crystal & space group & case & method & remark & result & measured \\
\hline
orthorhombic Cd3S3Se2Zn2 & #44 & - & DD-r2SCANH & - & calculated widest DOS gap near the Fermi level EF 2.396 eV; calculated HOMO-LUMO gap 2.396 eV & - \\
Rb2RhCo2S4 & Fmmm & - & DFT-PBEsol & - & minimum optical phonon frequency ω_min at the Γ point (imaginary modes negative) 67.54 cm⁻¹ & - \\
orthorhombic AsNb8P7 & #35 & As_Nb^{×} defect (site 2 of 5), supercell size: 32 atoms & DFT (r2SCAN) & - & mean density of states in a window of roughly ±0.4 eV centred on EF 0.337 states/eV per atom & - \\
tetragonal Si2Ti2V & #127 & - & DFT (r2SCAN) & - & heat of formation -0.7 eV per atom & - \\
orthorhombic FePt2Zr5 & #55 & - & DFT (r2SCAN) & - & atomic volume 20 Å³/atom & - \\
trigonal In3Pt2 & #164 & - & PET-OMAD-S (machine-learned potential) & - & heat of formation -0.5 eV per atom & - \\
rhombohedral Cl6LiNa2Sc & #146 & V_Cl^{×} defect (site 2 of 2), supercell size: 40 atoms & DFT (LDA) & - & total spin magnetic moment of the cell 0.998 μ_B; largest on-site spin moment 0.382 μ_B & - \\
cubic Ca7Sr & #225 & - & DFT (r2SCAN) & - & unit-cell parameter a 11.28 Å & - \\
LaAgOSe & P4/nmm & (100) surface, 6.1 Å film & vdW-DF2 & - & E_surf 0.8 J m-2 & - \\
rhombohedral CrN4Ti3 & #166 & Ti_Cr^{×} defect, supercell size: 32 atoms & PBEsol+DMFT & - & largest long-lived d-shell local moment in the paramagnetic state 1.508 μ_B; largest equal-time local magnetic moment of any d shell 2.209 μ_B & - \\
tetragonal AuOSc3 & #140 & - & vdW-DF-cx & - & mean density of states in a window of roughly ±0.4 eV centred on EF 0.490 states/eV per atom & - \\
cubic Cl6Cs2MnTl & #225 & V_Mn^{×} defect, supercell size: 40 atoms & PBEsol+DMFT & - & largest long-lived d-shell local moment in the paramagnetic state 4.806 μ_B; largest equal-time local magnetic moment of any d shell 4.827 μ_B & - \\
(110) tetragonal Ir4Rh surface & #87 & t_film = 4.3 Å & optB88-vdW & - & mean density of states in a window of roughly ±0.2 eV centred on EF 1.845 states/eV per atom & - \\
Y2ZnIn & P4/mmm & - & r2SCAN+SOC & - & atomic volume 24 Å³/atom & - \\
monoclinic PSeSiTeY4 & #10 & - & PET-OMat-S (machine-learned potential) & - & bulk modulus B0 68 GPa & - \\
tetragonal AlCaGa3 & #107 & Ge_Al defect, 1-in-9 replacement & DFT-PBEsol & - & ΔE_sub 0.1 eV & - \\
(10-10) trigonal Ni2Si6Ti surface & #164 & t_film = 12.8 Å & HSEsol & doubtful: it includes the strain energy of another functional's geometry & E_surf 1.7 J m-2 & - \\
TiPtSe3Te & P3m1 & neutral Se-on-Te antisite, 24-atom cell & MS-B86bl & - & mean density of states in a window of roughly ±0.4 eV centred on EF 0.385 states/eV per atom & - \\
rhombohedral KRuS3 & #166 & - & DFT (r2SCAN) & - & unit-cell parameter a 6.338 Å; c 19.76 Å; volumetric mass density 3.425 g/cm^3; nearest-neighbor distance averaged over all atoms 2.515 Å; mean nearest-neighbour (NN) distance of ruthenium for a coordination number of 6 2.328 Å & - \\
orthorhombic MgO5Sn2 & #36 & V_O^{×} defect (site 4 of 5), 32-atom supercell, referenced to the pure elements & DFT-PBEsol & - & formation energy E_f 3.8 eV & - \\
(100) tetragonal LaSiZn3 surface & #107 & t_film = 6.2 Å & DFT (r2SCAN) & - & E_surf 1.2 J m-2 & - \\
(101) tetragonal AlCu4 surface & #87 & t_film = 9.2 Å & hybrid DFT (HSE06) & - & vacuum work function 4.3 eV & - \\
CaAl2O4 & P21/m & - & SevenNet-0+D3(BJ) (machine-learned potential) & - & heat of formation -3.2 eV per atom & CaAl2O4 (P21/c): formation enthalpy -560 kcal/mol (298 K) \\
tetragonal InLaSc & #129 & Sn_In defect, 1-in-8 replacement & hybrid DFT (HSE06) & - & ΔE_sub -0.9 eV & - \\
rhombohedral Ga2I6Sn & #146 & nanosheet, number of layers: 4 & HSE06+D3 & - & cleavage energy 0.1 J m-2 & - \\
tetragonal GaLiS2 & #122 & - & MGGAC & - & absorption edge at α = 10 μm⁻¹ 4.901 eV; reflectivity at 589 nm 13.55 %; RI at 589 nm 2.165; optical extinction coefficient at a wavelength of 589 nm 0.000; RI at 193 nm 2.888; optical extinction coefficient at a wavelength of 193 nm 1.255 & - \\
YZr2Ga & Cmcm & - & r2SCAN+SOC & - & calculated band gap 0.0 eV & - \\
trigonal CdI2 & #164 & Zn_Cd defect (site 3 of 3), 1-in-12 replacement & MS-B86bl & doubtful: it includes the strain energy of another functional's geometry & ΔE_sub 0.5 eV & - \\
monoclinic Ca2MgO6Ru & #12 & Sr_Mg defect, 1-in-4 replacement & PBEsol+DMFT & - & largest long-lived d-shell local moment in the paramagnetic state 1.717 μ_B; largest equal-time local magnetic moment of any d shell 2.248 μ_B & - \\
Cs2PbCl2Br2 & I4/mmm & - & HISS & - & calculated minimum direct band gap 3.611 eV & - \\
rhombohedral CrN5Ti2Zr2 & #160 & - & DFT (r2SCAN) & - & unit-cell parameter a 3.097 Å; c 37.54 Å & - \\
cubic Co7Cr & #225 & - & PBEsol+DMFT & - & largest long-lived d-shell local moment in the paramagnetic state 0.660 μ_B; largest equal-time local magnetic moment of any d shell 2.202 μ_B & - \\